Computed values

We ran PBEsol+DMFT on FeIr$_4$ (R$\bar{3}$m) and found that its largest long-lived d-shell local moment in the paramagnetic state is 2.069 Bohr magnetons and its instantaneous d-shell moment (maximum over sites) is 2.561 Bohr magnetons.
We ran PBEsol+SOC on ZnNiO2 (Pmmm) and found that its computed E$_{gap}$ is 0.6 eV.
When BiZnP (P3m1) is calculated with rSCAN, the mean atomic volume is 21 Å3/atom.
We ran HSE03 on NiCo$_5$Mo$_2$ (Amm2) and found that its total magnetic moment per atom is 0.7 μB per atom.
We ran DFT (PBEsol) on Y2PtPd3 (R-3m) and found that its softest optical mode frequency at q = 0 (negative if unstable) is 15.67 cm-1.
When C$_{10}$Br$_8$ (P2$_1$/c) is calculated with r²SCAN+D3(BJ)-ATM (remark: without LO-TO splitting), the highest Γ-point phonon frequency is 1529 cm-1.
When RhW$_2$Ti$_3$ (I4/mmm) (I4/mmm site ordering, fraction of unlike pairs = 56%) is calculated with DFT-LDA (remark: doubtful: it includes the strain energy of another functional's geometry), the enthalpy of formation is -0.3 eV atom⁻¹.
When RuYPO (P4/nmm) (biaxially strained by -1% in the (001) plane) is calculated with r2SCAN meta-GGA, the computed E$_{gap}$ is 0.0 eV.
When SrCuS2 (P4/mmm) is calculated with DFT (PBEsol), the bulk elastic modulus is 63 GPa.
We ran DFT (PBEsol) on VNbO$_5$ (P4/nmm) and found that its orientationally averaged effective hole mass (harmonic average) is 2.030 m0.
We ran PET-OMAD-S (machine-learned potential) on Ta3MoN2 (P-3m1) (P-3m1 order with 25% unlike pairs) and found that its mean atomic volume is 13 Å3/atom.
When C$_8$H$_{12}$P$_4$ (P$\bar{1}$) (external pressure of 1.5 GPa) is calculated with rVV10, the largest C–ligand distance in the first coordination shell is 1.560 Å and the relative change in volume ΔV/V$_0$ is -10.20 %.